DFT results

crystal & space group & system & functional & remark & initial-state chemical shift of the Al 2p binding energy with respect to the defect-free host, averaged over 3 atoms located 2.4 Å from the center of the defect [eV] & initial-state chemical shift of the Al 2p binding energy with respect to the defect-free host, averaged over 3 atoms located 3.9 Å from the center of the defect [eV] & Al 2p XPS binding energy shift from the pristine host (initial-state approximation, one atom 4.0 Å away from the defect center) [eV] & Al 2p XPS binding energy shift from the pristine host (initial-state approximation, one atom 5.9 Å away from the defect center) [eV] \\
\hline
wurtzite aluminum nitride & P6_3mc & pair made of Hf incorporated on the Al sublattice and C incorporated on the N sublattice (Hf_Al–C_N), net charge 0 e & r2SCAN & such values missed their lab check, which had only other elements & -0.43 & 0.15 & 0.00 & 0.25 \\